Calculated properties

Pb3Ge5 (space group Pmm2) / PBEsol / volume: 29.1 Å³/atom
Cd2HgZnS4 (space group Cm) / PBEsol / volume: 23.4 Å³/atom